Simulation summary

We ran r2SCAN + transition-state theory with a kT/h prefactor on a Si dangling bond with three Si back-bonds in the near-interface region of Si(001) covered by HfSiO4 (0.6 Å into the Si from interface 1, the upper (001) face of Si against HfSiO4, total charge 0, reaction: Si-H + HCl → Si-Cl + H2) (remark: one path at one site in one model; not checked against measurements) and found that its log10 of the ZPE-corrected forward rate constant in s⁻¹ at 125 °C is 8.4, its log10 of the ZPE-corrected forward rate constant in s⁻¹ at 400 °C is 10.5, its base-10 logarithm of the reverse rate constant (s⁻¹) including zero-point energy at 125 °C is -2.1 and its base-10 logarithm of the reverse rate constant (s⁻¹) including zero-point energy at 400 °C is 4.2.
We ran PBE0-D3(BJ)/SMD//B3LYP-D4 with no outer waters on the aqueous conversion of [La(C5H7O2)(OH)(H2O)4]⁺ (distorted pentagonal bipyramidal, singlet, ligand bound by 2 carbonyl O) to [La(C5H7O2)(OH)(H2O)2]⁺ (trigonal bipyramidal, singlet, ligand bound by 2 carbonyl O) (balanced by liquid water; ligand, in any protonation state: acetylacetonate) (remark: not checked against measurements) and found that its ΔG°(25 °C) is -4.8 kJ mol⁻¹.
When As incorporated on the In sublattice (As_{In}) in InAlP2 (indium aluminum phosphide) [P-4m2, tetragonal] (each chemical potential set to the energy per atom of the pure element) is calculated with hybrid DFT (HSE06) (remark: not checked against measurements), the defect formation energy at mid-gap is 2.33 eV, the preferred defect charge q with the electron chemical potential at mid-gap is 0.00 e, the defect formation energy of the +2 charge state for E_F at the valence band edge is 0.53 eV, the defect formation energy of the +1 charge state for E_F at the valence band edge is 1.25 eV, the defect formation energy of the 0 charge state for E_F at the valence band edge is 2.33 eV and the defect formation energy of the -1 charge state for E_F at the valence band edge is 4.45 eV.
When B on C's site next to P on Si's site in 3C-SiC [F-43m] (3C polytype, charge +1, spin 1/2, about Cs symmetry, nucleus: Si with 3 C at 1.87 to 1.90 Å and 1 B at 2.01 Å, 2.01 Å from the atom with the most spin, mean of 2 alike) is calculated with r2SCAN on HSE06 geometries (remark: probably depends on the cell's size), the local spin population from Voronoi analysis is 0.054 electrons.